Calculated properties

We ran r²SCAN on Y5ScAl4 [P4/mmm] and found that its yttrium 4d density of states at the Fermi energy per eV per yttrium atom is 0.43, its scandium 3d density of states at the Fermi energy per eV per scandium atom is 0.68 and its aluminum 3p density of states at the Fermi energy per eV per aluminum atom is 0.13.